Computed values

According to r2SCAN, a Zn atom (bonded to 4 O at 1.94 to 2.01 Å) (the higher in coupling of 2 such) in amorphous In-Zn oxide (In:Zn = 1:5) (defect-free, quenched sample 6) (remark: such values missed their lab check; a learned potential made the glass; the sign means little, as η is near 1) has a quadrupole coupling C_Q of ⁶⁷Zn of 18.9 MHz and a field-gradient asymmetry η of 0.95.